DFT results

| compound | space group | system | functional | remark | result | experiment |
|---|---|---|---|---|---|---|
| YCo₂B₂ | #139 | - | PBEsol | - | lattice constant a 3.511 Å; lattice constant c 9.2806 Å | a = 3.562, c = 9.346 Å (body-centred tetragonal, polycrystal, XRD Rietveld refinement) |
| polar orthorhombic (Pca21) Hf₀.₅Zr₀.₅O₂ with Gd on 6.25% of the cation sites and compensating vacancies on 1.56% of the O sites | - | (001) epitaxial film, -2% biaxial strain, alloy modeled by one Hf₁₅Zr₁₅Gd₂O₆₃ SQS | PBEsol | not checked against measurements | lattice constant a 5.154 Å; lattice constant b 4.951 Å; lattice constant c 5.160 Å | - |
| polar orthorhombic (Pca21) HfO₂ with In on 6.25% of the cation sites and Ta on 6.25% of the cation sites | - | zero stress, one Hf₂₈In₂Ta₂O₆₄ special quasirandom structure (SQS) | r2SCAN+rVV10 | not checked against measurements | lattice constant a 5.232 Å; lattice constant b 5.013 Å; lattice constant c 5.045 Å | - |
| rutile TiO2 with 1 Al for Ti and 1 Ta for Ti in 8 formula units | - | lowest arrangement found, (110) film at 0% biaxial strain, space group Cm, the ideal rutile cell's axes a ≤ b | r2SCAN+rVV10 | not checked against measurements; for one orientation of the dopants | lattice constant a 4.580 Å; lattice constant b 4.580 Å; lattice constant c 2.957 Å; volume per formula unit 31.02 Å³; largest deviation of a cell angle from 90° 0.3 degrees | - |